First-principles data

According to WC, NaCl-type YSe (+2.4% biaxial strain in (001), no Poisson relaxation) has an electronic density of states near the Fermi level (within about 0.2 eV) of 0.546 states/eV per atom and a Fermi velocity averaged over the Fermi surface of 7.675 10⁵ m/s.

At the PBE level, BaCaRu₂O₆ (barium calcium ruthenium oxide) [Imm2, #44] shows an electronic density of states near the Fermi level (within about 0.2 eV) of 0.406 states/eV per atom, an electron spin polarization in an energy window around E_F of -53.62 % and a highest spin moment of any atom of 1.052 μ_B.